Simulation summary

- InAlP2 (P-4m2), Ca on Al's site: hybrid DFT (HSE06) (remark: this charge state isn't settled) distance from the Ca atom to its nearest neighbour, P (charge -1) 2.70 Å, displacement of the Ca atom from the lattice site (charge -1) 0.02 Å
- cubic GaAl₃P₄ (P4̄3m, no. 215), substitutional Ca impurity at the Al site, an ordered alloy: DFT (r2SCAN) distance from the Ca atom to its nearest neighbour, P (charge 0) 2.69 Å, displacement of the Ca atom from the lattice site (charge 0) 0.31 Å